{"compound": "trigonal Zn₆Se₅O", "space_group": "#157", "method": "DFT (r2SCAN)", "density ρ [g/cm3]": 5.423, "mean distance to the closest neighbouring atom [Å]": 2.250, "lattice constant a [Å]": 6.699, "c lattice constant [Å]": 6.327, "average distance from O to its 4 nearest neighbors [Å]": 2.020, "average distance from Se to its 4 nearest neighbors [Å]": 2.454}
{"compound": "trigonal TlAlPAs", "space_group": "#156", "method": "DFT (r2SCAN)", "density ρ [g/cm3]": 5.588, "mean distance to the closest neighbouring atom [Å]": 2.473, "lattice constant a [Å]": 4.120, "c lattice constant [Å]": 13.63, "mean Tl-site bond distance (CN = 4) [Å]": 2.612}
{"compound": "ZnSnN2", "space_group": "R-3m", "method": "DFT (r2SCAN)", "density ρ [g/cm3]": 7.871, "mean distance to the closest neighbouring atom [Å]": 2.221, "lattice constant a [Å]": 3.167, "c lattice constant [Å]": 15.45, "mean Sn-site bond distance (CN = 6) [Å]": 2.205}
{"compound": "orthorhombic ordered Ta₀.₅Nb₀.₅Cr₂C₂N", "space_group": "#44", "method": "DFT (r2SCAN)", "density ρ [g/cm3]": 8.414, "mean distance to the closest neighbouring atom [Å]": 2.082, "lattice constant a [Å]": 5.396, "b lattice parameter [Å]": 8.395, "c lattice constant [Å]": 4.860, "average distance from Nb to its 6 nearest neighbors [Å]": 2.183}
{"compound": "rhombohedral Al₅Bi₂As₂Sb", "space_group": "#160", "method": "DFT (r2SCAN)", "density ρ [g/cm3]": 4.937, "mean distance to the closest neighbouring atom [Å]": 2.574, "lattice constant a [Å]": 4.277, "c lattice constant [Å]": 52.52, "mean Bi-site bond distance (CN = 4) [Å]": 2.691}
{"compound": "HfV3C2N2", "space_group": "Pmmm", "method": "DFT (r2SCAN)", "density ρ [g/cm3]": 8.149, "mean distance to the closest neighbouring atom [Å]": 2.062, "lattice constant a [Å]": 3.074, "b lattice parameter [Å]": 4.213, "c lattice constant [Å]": 6.030, "mean V-site bond distance (CN = 6) [Å]": 2.127}
{"compound": "orthorhombic Si₂GeS₆", "space_group": "#43", "method": "DFT (r2SCAN)", "density ρ [g/cm3]": 2.265, "mean distance to the closest neighbouring atom [Å]": 2.146, "lattice constant a [Å]": 10.80, "b lattice parameter [Å]": 22.41, "average distance from Ge to its 4 nearest neighbors [Å]": 2.232, "average distance from Si to its 4 nearest neighbors [Å]": 2.139}
{"compound": "AgCu2SbTe4", "space_group": "I-42m", "method": "DFT (PBEsol)", "density ρ [g/cm3]": 6.280, "mean distance to the closest neighbouring atom [Å]": 2.596, "lattice constant a [Å]": 6.142, "c lattice constant [Å]": 12.15, "mean Te-site bond distance (CN = 4) [Å]": 2.657}
{"compound": "GaIn2BP4", "space_group": "Pm", "method": "hybrid DFT (HSE06)", "density ρ [g/cm3]": 4.468, "mean distance to the closest neighbouring atom [Å]": 2.224, "lattice constant a [Å]": 5.483, "b lattice parameter [Å]": 3.797, "c lattice constant [Å]": 7.749, "angle β between the conventional lattice vectors a and c [°]": 90.03}
{"compound": "trigonal Y₂TiAl₉", "space_group": "#164", "method": "DFT (r2SCAN)", "density ρ [g/cm3]": 3.636, "mean distance to the closest neighbouring atom [Å]": 2.851, "lattice constant a [Å]": 5.872, "c lattice constant [Å]": 7.165, "average distance from Y to its 12 nearest neighbors [Å]": 2.960, "average distance from Ti to its 12 nearest neighbors [Å]": 2.882}
{"compound": "cubic VRuAuZn", "space_group": "#216", "method": "DFT (r2SCAN)", "density ρ [g/cm3]": 11.88, "mean distance to the closest neighbouring atom [Å]": 2.660, "lattice constant a [Å]": 6.143, "mean Au-site bond distance (CN = 8) [Å]": 2.660}
{"compound": "monoclinic SrPb₃O₄", "space_group": "#6", "method": "r2SCAN+rVV10", "density ρ [g/cm3]": 8.873, "mean distance to the closest neighbouring atom [Å]": 2.259, "lattice constant a [Å]": 5.338, "b lattice parameter [Å]": 4.857, "c lattice constant [Å]": 5.592, "angle β between the conventional lattice vectors a and c [°]": 93.69}